RhSc3O (No. 63), Cl interstitial defect; DFT (r2SCAN); change of the cell's net moment with one Cl atom added: 0.00 μB